Formula, Symmetry, Theory, Rms displacement along one axis at 298 K (Ba) [Å], Rms displacement along one axis at 298 K (Mn) [Å], Rms displacement along one axis at 298 K (O) [Å]
Ba3Mn2O8, #166, r2SCAN+U, 0.102, 0.079, 0.123